First-principles data

crystal & case & functional & remark & transition-state C–H distance (reacting atoms) [Å] & transition-state H–Ru distance (reacting atoms) [Å] & transition-state C–Ru distance (reacting atoms) [Å] \\
\hline
Ru(0001) (clean surface) & reaction SiH2(NEt2)2 → C8H21N2Si* + H* (by C-H scission; SiH2(NEt2)2 = bis(diethylamino)silane) at a full inhibitor layer of butanethiol (bound by BuSH → C4H9S* + ½ H2; 5.7 per nm²), less one molecule per cell,, 1.57 nm² periodic slab model & r²SCAN+rVV10 & an unconfirmed saddle & 1.59 & 1.71 & 2.31 \\